{"compound": "single-layer GeSe contacted by Ti(11-20)", "method": "r²SCAN+rVV10", "remark": "the sheet didn't stay whole", "height of the monolayer above the substrate surface [angstrom]": 0.903}
{"compound": "Zr(0001)/KBr(001) (rock salt structure)", "method": "r²SCAN+rVV10", "interfacial spacing d [angstrom]": 3.12}
{"compound": "Bi(0001)/ThO2(110) (fluorite structure)", "method": "r²SCAN+rVV10", "interfacial spacing d [angstrom]": 2.61}
{"compound": "Cu(111)/LiCl(001) (rock salt structure)", "method": "r²SCAN+rVV10", "interfacial spacing d [angstrom]": 3.02}
{"compound": "Bi(0001)/Sr2TiO4(001) (K2NiF4 structure)", "method": "r²SCAN+rVV10", "interfacial spacing d [angstrom]": 2.61}
{"compound": "Cd(0001)/SiO2(0001) (quartz structure)", "method": "r²SCAN+rVV10", "interfacial spacing d [angstrom]": 3.34}